{"compound": "S diffusion along the coherent interface of Ir(111) with Ru(0001)", "system": "matched at 1:1 surface cells, rotated by 0°, Ru strained by 0.5% and 0.5%", "method": "GGA-PBEsol", "remark": "the same calculation in r2SCAN missed its lab check; an idealized interface", "migration barrier of the pair of substitutional S and a vacancy on Ir sites (along [-101]) [eV]": 1.87, "migration barrier of the pair of substitutional S and a vacancy on Ir sites (along [1-21]) [eV]": 1.87, "migration barrier of the S interstitial or interstitialcy (along [-101]) [eV]": 1.04, "migration barrier of the S interstitial or interstitialcy (along [1-21]) [eV]": 1.04}
{"compound": "S transport along the Σ9 (221) symmetric [1-10]-tilt grain boundary in face-centered cubic Ir", "method": "RPBE", "remark": "the same calculation in r2SCAN missed its lab check", "migration barrier of the pair of substitutional S and a vacancy on Ir sites (along [1-10]) [eV]": 1.81, "migration barrier of the pair of substitutional S and a vacancy on Ir sites (along [11-4]) [eV]": 1.94, "migration barrier of the S interstitial or interstitialcy (along [1-10]) [eV]": 0.71, "migration barrier of the S interstitial or interstitialcy (along [11-4]) [eV]": 3.13}